crystal; method; closest Pd contact distance at the base of the step [angstrom]; Bader atomic charge at the step foot [e]; Hirshfeld spin moment, absolute value, at the step's foot [Bohr magnetons]
isolated Pd adatom at a close-packed step of the Pd(100) surface; PBEsol; 2.59; 0.00; 0.00